Computed values

We ran r2SCAN+SOC on a neutral Au vacancy (4-fold site) in La2RhAu3Zn4 [P-4m2] (30-atom cell, from the pure elements) and found that its E_form is 1.45 eV.
When neutral interstitial Ge (Ge_i) in ordered Ge0.6Si0.4 [No. 141] (30-atom cell, Ge-rich) is calculated with PET-OMAD-S (machine-learned potential), the E_form is 3.15 eV.
We ran DFT-PBEsol on a neutral Y-on-Sb antisite (YSb) in K2YSbTe4 [No. 10] (32-atom cell, from the pure elements) and found that its E_form is -3.59 eV.
We ran r2SCAN+SOC on neutral interstitial B (B_i) in T2-Ta5B2Si (32-atom cell, from the pure elements) (remark: doubtful: it includes the strain energy of another functional's geometry) and found that its E_form is 2.08 eV.
When a neutral Se vacancy (site 1 of 2) in YScCu2O2Se2 [P4mm] (32-atom cell, from the pure elements) is calculated with PET-OMat-S (machine-learned potential), the E_form is 1.99 eV.
We ran DFT-PBEsol on a neutral Pt-on-Sn antisite (9-fold site) in BaPtSn3 [I4mm] (25-atom cell, from the pure elements) and found that its E_form is 0.08 eV.
We ran PET-MAD-S 1.6 (machine-learned potential) on a neutral In-on-Pt antisite (InPt) (site 3 of 3) in Pt8In2P (platinum indium phosphide) [No. 123] (33-atom cell, from the pure elements) and found that its E_form is 0.53 eV.
We ran DFT (r2SCAN) on a neutral Pd-on-Rh antisite (PdRh) in intermetallic Ca4RhPd3 [No. 123] (32-atom cell, from the pure elements) and found that its E_form is -0.75 eV.
We ran DFT (r2SCAN) on a neutral S interstitial in La3CrAlS7 [P63] (24-atom cell, from the pure elements) (remark: doubtful: the cells may differ in a second way, such as a distortion that only some of them made, so their differences needn't come from the stated change) and found that its E_form is 1.39 eV.
When neutral Li at an interstitial site (Li_i) in ordered Cd0.125Zn0.875S0.75Te0.25 [No. 8] (32-atom cell, from the pure elements) is calculated with SevenNet-0 (machine-learned potential), the E_form is -0.69 eV.
We ran hybrid DFT (HSE06) on a neutral Zr-on-Fe antisite (ZrFe) (next to 4 Fe and 6 Ga) in intermetallic ZrFe5Ga7 [No. 8] (26-atom cell, from the pure elements) (remark: doubtful: it includes the strain energy of another functional's geometry) and found that its E_form is 1.25 eV.
We ran PET-OMat-S (machine-learned potential) on a neutral In-on-Cr antisite (InCr) in AuInCr4S8 (gold indium chromium sulfide) [No. 216] (28-atom cell, from the pure elements) and found that its E_form is 0.85 eV.
We ran N12 on a neutral Hf-on-Fe antisite (HfFe) (16-fold site) in intermetallic HfFe5 [No. 216] (24-atom cell, Fe-rich) (remark: doubtful: it includes the strain energy of another functional's geometry) and found that its E_form is -0.79 eV.
When a neutral Au-on-Sb antisite in Au2Ga2Sb [P63/mmc] (30-atom cell, from the pure elements) is calculated with DFT-PBEsol, the E_form is 0.22 eV.
We ran SevenNet-0 (machine-learned potential) on a neutral Mn-on-Cr antisite (MnCr) in CrMn2InN (chromium manganese indium nitride) [No. 65] (30-atom cell, from the pure elements) and found that its E_form is 0.16 eV.
We ran DFT (r2SCAN) on a neutral In vacancy in Ti5In [P-62m] (36-atom cell, In-rich) and found that its E_form is 3.46 eV.
We ran optPBE-vdW on neutral interstitial Co (Co_i) in intermetallic LaYCo2 [No. 38] (28-atom cell, from the pure elements) (remark: doubtful: it includes the strain energy of another functional's geometry) and found that its E_form is 1.57 eV.
When a neutral Ge-site vacancy (VGe) (4-fold site) in ordered BaCu2Sn0.5Ge1.5 [No. 115] (30-atom cell, from the pure elements) is calculated with hybrid DFT (HSE06) (remark: doubtful: it includes the strain energy of another functional's geometry), the E_form is 0.74 eV.
We ran PET-OMat-S (machine-learned potential) on a neutral N-on-C antisite (NC) (next to 5 Hf and 1 Ta) in Hf4TaC3N2 [No. 8] (30-atom cell, from the pure elements) and found that its E_form is -1.32 eV.
We ran optB88-vdW on a neutral In-site vacancy (VIn) (4-fold site) in intermetallic Ba2AgIn3Sn4 [No. 115] (30-atom cell, from the pure elements) (remark: doubtful: it includes the strain energy of another functional's geometry) and found that its E_form is -0.22 eV.
We ran SevenNet-l3i5 (machine-learned potential) on a neutral Ti-on-Mo antisite (TiMo) in TiMoAlN (titanium molybdenum aluminum nitride) [No. 164] (32-atom cell, from the pure elements) and found that its E_form is -2.14 eV.
When a neutral Hf vacancy (12-fold site) in Hf3Cu6Ga5 [C2/m] (28-atom cell, from the pure elements) is calculated with hybrid DFT (HSE06) (remark: doubtful: it includes the strain energy of another functional's geometry), the E_form is 3.01 eV.
When neutral O at an interstitial site (O_i) in HgSb2 (mercury antimonide) [No. 164] (27-atom cell, Sb-rich) is calculated with MACE-MPA-0 (machine-learned potential), the E_form is -1.32 eV.
We ran DFT (r2SCAN) on a neutral Ta-on-Hf antisite (TaHf) (next to 2 Se and 4 Te) in Hf2TaSe3Te3 [No. 8] (27-atom cell, from the pure elements) (remark: doubtful: it includes the strain energy of another functional's geometry) and found that its E_form is 1.88 eV.